Simulation summary

(0001)-oriented hexagonal La2O3 with a hydroxylated surface carrying 10.0 OH sites per nm², Al atom (in C2H6Al; bonded to 2 C, and to 2 O of the surface) of the adsorbed product of the step O-H* + AlMe3 → O-AlMe2* + CH4, coverage 0.83 per nm²
functional: r²SCAN on r²SCAN+rVV10 geometries
remark: one of several forms of this termination; the surface is metastable, as it has a lower form; the product may have lower forms; a little less sure, as it converged slowly
final-state partial charge on Al from Bader analysis, including the charge of the core hole: 2.59 e
adsorbate's uptake of Bader electrons in response to core ionisation (overstates the charge transfer): 0.29

α-cristobalite SiO2(101) slab with 4.9 single Si–OH groups per square nanometer of surface, reaction O-H* + ZrBr4 → O-ZrBr3* + HBr (first ligand exchange), 1.63 nm² cell
functional: HSE06-D3(BJ)//r²SCAN+rVV10
remark: not checked against measurements
adsorption energy E_ads of the reactant (negative = exothermic): -1.23 eV
overall reaction energy ΔE (isolated reactants → isolated products): -0.60 eV
reaction energy from separated reactants to separated products at the most favorable site found: -0.72 eV
energy of reaction with all products still adsorbed, relative to the isolated reactants: -0.93 eV
desorption energy of the gas-phase product: 0.33 eV

amorphous Ti30Si45N25, melt-quenched, atoms at rest
functional: r²SCAN + Kubo-Greenwood on PBEsol geometries
remark: this method missed its lab check on glasses; glasses richer in Si come out far too low; quenched so fast that a real film may be bonded otherwise; a learned potential made the glass
residual electrical resistivity: 225 μΩ cm

amorphous ternary oxide containing gallium and zinc in a mole ratio of 1 to 2, 84 O atoms, defect-free, quenched sample 7
functional: r²SCAN with semicore states
remark: such values missed their lab check; a learned potential made the glass
avg. ¹⁷O QCC magnitude (C_Q, all sites): 3.87 MHz
¹⁷O QCC C_Q (mean magnitude over the 48 oxygen atoms coordinated to 3 metal centers): 4.65 MHz
¹⁷O QCC C_Q (mean magnitude over the 36 oxygen atoms coordinated to 4 metal centers): 2.84 MHz

H interstitial in amorphous In-Hf-Zn-O (In:Hf:Zn = 3:1:2), mean over O sites bonded to 1 In + 1 Hf + 1 Zn
functional: r²SCAN
remark: a learned potential made the glass; not checked against measurements
energy referenced to the average over O sites, charge +1: -0.24 eV

Ir(CH2CHCH2)3* → Ir(CH2CHCH2)2* + CH2CHCH2* on CH3C/Ir(111) (CH3C precoverage = 3.7 nm⁻²), 1.61 nm² cell
functional: r²SCAN+rVV10//rev-vdW-DF2
remark: the same calculation in rev-vdW-DF2 missed its lab check on clean surfaces' barriers; it binds differently on the clean surface; the clean surface's cell may differ in width; the clean surface's value is doubtful
E_TS(covered) − E_TS(clean), both relative to the gas phase: 1.77 eV

monoclinic HfO2 (P21/c), Br on O's site, charge -1, on the O site with 3 Hf at 2.04 to 2.14 Å, atom: Br with 4 Hf at 2.49 to 3.09 Å and 10 O at 2.60 to 3.20 Å, part of the defect
functional: r²SCAN ΔSCF
remark: such values missed their lab check, which had only other elements
Br 3d XPS chemical shift vs. Br on the O site (q = +1): -0.61 eV
initial-state term of ΔE_B(Br 3d) (reference: Br on the O site, defect charge +1): -0.50 eV
core-hole screening contribution to the Br 3d binding-energy shift with respect to substitutional Br_O with charge +1: -0.11 eV

gas-phase reaction SiHCl3 + CH3CH2OH → SiHCl2OCH2CH3 + HCl
functional: transition-state theory with Eckart tunneling on PW6B95-D3(BJ)//ωB97X-D3(BJ)
remark: the same calculation in ωB97M-V missed its lab check on rates; part of the path wasn't followed, so the barrier may be higher
log₁₀[k_∞(100 °C)/(cm³ molec⁻¹ s⁻¹)]: -21.4
log₁₀[k_∞(200 °C)/(cm³ molec⁻¹ s⁻¹)]: -20.1
log₁₀[k_∞(300 °C)/(cm³ molec⁻¹ s⁻¹)]: -19.2
log₁₀[k_∞(400 °C)/(cm³ molec⁻¹ s⁻¹)]: -18.5

reaction Cu(P(CH3)3)(acac)* → Cu(CH3C(O)CHC(CH2)O)(P(CH3)3)* + H* on Al-terminated θ-CuAl2(001) precovered with 2.7 CH3CH(CH2)CH3 per nm², 1.83 nm² cell, acac: acetylacetonate
functional: optB88-vdW//rev-vdW-DF2
remark: the same calculation in rev-vdW-DF2 missed its lab check on clean surfaces' barriers; the surface itself rearranges; the layer rearranges into a higher form than its reference, and a lower one may exist; the search may have missed a lower arrangement of the layer
E_TS relative to the gas-phase reactant: -2.31 eV
E_TS(covered) − E_TS(clean), both relative to the gas phase: -0.12 eV

RuCl2(CO)3 adsorbed on the Ru(0001) surface precovered with 3.9 × 10^14 Cl atoms/cm², 1.02 nm² cell
functional: rev-vdW-DF2
remark: this method missed its lab check on clean surfaces; the layer rearranges into a higher form than its reference, and a lower one may exist
chemisorption or physisorption energy (negative if bound): -4.00 eV

zinc-blende GaP (F-43m), substitutional hafnium on the gallium site (Hf_Ga), charge 0, spin 1/2, about D2 symmetry, nucleus: P with 3 Ga at 2.35 to 2.36 Å and 1 Hf at 2.49 Å, 2.49 Å from the atom with the most spin, mean of 4 alike
functional: DD-PBE0 on HSE06 geometries
net unpaired spin inside the atomic Voronoi polyhedron: 0.035 electrons

diamond-cubic Ge (Fd-3m), C on Ge's site next to Si on Ge's site, at the measured lattice, charge 0, C3v symmetry, local vibrational mode: the highest of 4, mainly a stretch of Si-C
functional: r²SCAN
proportion of the vibrational mode's kinetic energy localised on the carbon of the defect: 0.84
proportion of the vibrational mode's kinetic energy localised on the silicon of the defect: 0.15
displacement angle θ relative to ⟨111⟩ (defect C): 0 °

α-Al2O3 (R-3c), B on O's site
functional: r²SCAN
minimum B–O interatomic distance in charge state +5: 1.27 Å
minimum B–O interatomic distance in charge state +4: 1.34 Å
magnitude of the B displacement from its lattice site for defect charge +4: 1.59 Å

orthorhombic Sb2Se3, substitutional carbon on the selenium site (C_Se), on the 4c site with 3 Sb neighbours at a mean 2.87 Å
functional: HSE06
E(4+/2+) - E_VBM: 0.47 eV
E_CBM - E(4+/2+): 0.98 eV
E(2+/2-) - E_VBM: 0.70 eV
E_CBM - E(2+/2-): 0.74 eV

amorphous InGaZnO_x (In/Ga/Zn molar ratio 1/3/6), Ga atom (bonded to 5 O; 3.47 Å from the defect) at an O vacancy holding two H (charge +2; as one H on metal and a hydroxyl; the missing O was bonded to 4 Zn; nearest metals Zn at 1.8 Å, Zn at 2.1 Å, Zn at 2.7 Å, Zn at 2.9 Å and Ga at 3.5 Å)
functional: r²SCAN
remark: such values missed their lab check; a learned potential made the glass
quadrupole interaction constant C_Q of the ⁷¹Ga nucleus: 9.1 MHz
quadrupolar asymmetry: 0.81

reaction Hf(CH3O)(MeCp)2(CH3)* → Hf(CH3O)(MeCp)2(CH2)* + H* on Si-terminated HfSi(210) (axes b < c < a)
functional: harmonic transition-state theory on r²SCAN+rVV10//rev-vdW-DF2
remark: the same calculation in rev-vdW-DF2 missed its lab check on barriers
lg(k_fwd/s⁻¹) at 200 °C: -0.1
lg(k_fwd/s⁻¹) at 300 °C: 2.2
lg(k_fwd/s⁻¹) at 400 °C: 3.9
common logarithm of the rate constant of the back reaction in s⁻¹ per site, at 300 °C and unit coverages: -2.4
reactive sticking coefficient at 300 °C (log10): -1.6

ZrO2:In (Pca2₁, 6.25% cation-site substitution, 1.56% of O sites vacant for charge balance), clamped to the polar phase's (111) plane at +2% biaxial strain, in its own lowest orientation, one quasi-random Zr30In2O63 cell
functional: PBEsol
remark: not checked against measurements
relative energy with respect to the ferroelectric Pca2_1 film: 0.0 meV per formula unit

β-Si3N4 (0001) with surface densities of 6.0 nm⁻² for NH2 and 6.0 nm⁻² for NH, N atom (in a molecule with no bond to the surface; bonded to 2 C and Hf; one of 3 alike) of intact adsorbed HfCp(NMe2)3, coverage 0.67 per nm²
functional: HSE06 ΔSCF on r²SCAN+rVV10 geometries
remark: not checked against measurements
core-level N 1s binding-energy shift relative to N bonded to 2 C and Hf in gaseous HfCp(NMe2)3, a mean over 3 such atoms: -0.67 eV

water attack on the SiN_x model cluster Si(OH)3-NHSiH3 in the aqueous phase with rupture of the Si–N bond, 4 further explicit waters, in pure water, associative path
functional: ωB97M-V/SMD//B3LYP-D4
remark: this method missed its lab check; ωB97M-V's Si-N barriers are far below those from measured etch rates
gas-phase ΔE_el part of the activation Gibbs energy at 25 °C: 1.5 kJ mol⁻¹
continuum solvation component of the Gibbs free energy barrier at 25 °C: 17.1 kJ mol⁻¹
ΔZPE term of the free-energy barrier ΔG‡ at 25 °C: 12.4 kJ mol⁻¹
thermal correction to ΔH‡ at 25 °C (ZPE not included): -7.0 kJ mol⁻¹
contribution of the entropy of activation to ΔG‡ at 25 °C (−TΔS‡): 64.0 kJ mol⁻¹

InGaZnO4 (amorphous, low density, 5.24 g/cm³), O atom (neighbours Zn at 1.86 Å (which has 3 O), Zn at 1.89 Å (4 O), In at 2.05 Å (5 O)), defect-free, quenched sample 8, 1 eV broadening, energy scale calibrated to ZnO's measured peak
functional: LAK with a full core hole on r²SCAN geometries
remark: not checked against measurements; a learned potential made the glass
absolute height of the 1st of 4 peaks in the oxygen K-edge absorption spectrum: 0.87 Mb
oxygen K-edge photoabsorption cross section at peak 2 of 4: 0.84 Mb
O K-edge XANES peak cross-section (peak 3 of 4): 0.44 Mb
σ_peak (O K-edge, peak 4 of 4): 0.43 Mb

tin at the coincidence-lattice interface of rhodium (111) with the titanium-terminated (111) face of TiN, one solute atom per 1.00 nm², matched at 16:13 surface cells, rotated by 13.9°, TiN strained by -0.4% and -0.4%
functional: r²SCAN
remark: not checked against measurements; an idealized interface, with no sites tried inside the TiN
impurity segregation energy from substitutional solution in bulk rhodium, energetically most favourable site (negative if bound): -0.20 eV

polar orthorhombic (Pca21) Hf0.5Zr0.5O2 with Zn on 6.25% of the cation sites and W on 6.25% of the cation sites, stress-free, one quasi-random Hf14Zr14Zn2W2O64 cell
functional: HSE06
remark: not checked against measurements
theoretical E_gap (counting any defect levels): 4.11 eV

amorphous ternary oxide containing gallium and zinc in a mole ratio of 2 to 1, O atom (bonded to 2 Ga and 1 Zn; 3.41 Å from the defect) at interstitial H (charge -1; as a hydroxyl; nearest metals Zn at 2.3 Å, Ga at 2.5 Å, Ga at 3.1 Å, Zn at 3.4 Å and Ga at 3.4 Å)
functional: r²SCAN
remark: such values missed their lab check; a learned potential made the glass; metals trap two of the electrons
C_Q (e²qQ/h) of ¹⁷O: 4.30 MHz
quadrupolar asymmetry: 0.20

amorphous In-Ga-Zn oxide (In:Ga:Zn = 1:1:2), O atom (bonded to 2 In and 2 Zn; 3.15 Å from the defect) at interstitial H (charge -1; as H on metal; nearest metals Ga at 1.7 Å, Zn at 1.8 Å, Zn at 2.3 Å, Ga at 2.4 Å and Ga at 3.5 Å)
functional: r²SCAN
remark: not checked against measurements; a learned potential made the glass; usually not the lowest form at this charge; without the cell's charged background, about 0.2 eV higher per unit of positive charge; with the core hole its sign may differ
initial-state O 1s binding energy relative to the average for oxygen in the defect-free film: -0.28 eV
initial-state oxygen 1s core-electron binding energy minus that of the same atom without the defect: -0.35 eV